DFT results

formula & system & theory & remark & result \\
\hline
V_O + 2 H near the a-HfO2/a-InGa3Zn2O8 interface & within non-crystalline InGa3Zn2O8, 0.7 Å from interface no. 1 & TASK & one site in one model; one charge is only metastable; the passivant doesn't stay bonded at the defect; includes a wider rearrangement of the stack; the same calculation in HSE06 missed its lab check & +4/+3 CTL referenced to the VBM of amorphous InGa3Zn2O8 3.98 eV \\
N on O's site near the interface of amorphous Al2O3 on amorphous InGa3Zn2O8 & 2.5 Å into the amorphous InGa3Zn2O8 from interface 1, at a site bonded to 2 Ga + 2 Zn & hybrid DFT (HSE06) & one site in one model; a metastable level; this method missed its lab check & 0/-1 CTL referenced to the VBM of amorphous InGa3Zn2O8 1.65 eV; trap level (0/-1) below E_C of a-InGa3Zn2O8 1.21 eV; 0/-1 CTL referenced to the VBM of amorphous Al2O3 1.40 eV; trap level (0/-1) below E_C of a-Al2O3 4.03 eV \\